crystal & space group & functional & mean electron effective mass [m_e] & experimental value \\
\hline
CuLuPbS$_{3}$ & Cmcm, orthorhombic & DFT (r2SCAN) & 0.58 & - \\
double perovskite MgLa$_{2}$GeO$_{6}$ & - & DFT (r2SCAN) & 2.24 & - \\
HfAsI & P3m1, trigonal & r2SCAN+D4 & 1.07 & - \\
ZnInO$_{4}$B & C2/m, monoclinic & DFT (r2SCAN) & 0.35 & - \\
NbO$_{2}$I & Pnma, orthorhombic & r2SCAN+rVV10 & 0.83 & - \\
Na2GeSeCl2 & Pmn21 & r2SCAN+rVV10 & 0.26 & - \\
BaTeO$_{3}$ & R3m, rhombohedral & r2SCAN+rVV10 & 0.63 & - \\
Na$_{3}$SbSe$_{3}$ & P2$_{1}$3, cubic & DFT (r2SCAN) & 1.53 & - \\
rhombohedral SnCaN2 & R-3m, #166 & r2SCAN+rVV10 & 0.21 & - \\
CuNa$_{2}$As & Cmcm, orthorhombic & r2SCAN+rVV10 & 0.30 & - \\
In$_{3}$AgSe$_{5}$ & C222, orthorhombic & r2SCAN+rVV10 & 0.13 & - \\
beta-Ga$_{2}$O$_{3}$ & C2/m, monoclinic & DFT (r2SCAN) & 0.27 & electron mass 0.28 m_e (β) \\
Li$_{4}$O$_{2}$H$_{2}$Se & C2/m, monoclinic & r2SCAN+D4 & 0.50 & - \\
NiHgBr$_{4}$ & R$\bar{3}$m, rhombohedral & r2SCAN+rVV10 & 2.33 & - \\
AgBaP & P6$_{3}$/mmc, hexagonal & r2SCAN+rVV10 & 0.52 & - \\
RhI$_{2}$Br & C2/m, monoclinic & r2SCAN+D4 & 1.09 & - \\
ScLuK$_{2}$S$_{4}$ & R$\bar{3}$m, rhombohedral & DFT (r2SCAN) & 1.02 & - \\
SnAs$_{2}$S & P2$_{1}$/m, monoclinic & r2SCAN+rVV10 & 0.17 & - \\
La$_{3}$ONSe$_{2}$ & C2/m, monoclinic & DFT (r2SCAN) & 1.04 & - \\
Si$_{2}$H & R$\bar{3}$m, rhombohedral & DFT (r2SCAN) & 0.32 & - \\
TlSbS$_{2}$ & P2$_{1}$/m, monoclinic & DFT-PBE & 0.28 & - \\
Ag$_{3}$RbTeSe & C2/m, monoclinic & r2SCAN+rVV10 & 0.17 & - \\
CdGeSiO$_{5}$ & P2$_{1}$, monoclinic & DFT (r2SCAN) & 0.48 & - \\
CaCsI$_{3}$ & I4/mcm, tetragonal & r2SCAN+rVV10 & 0.85 & - \\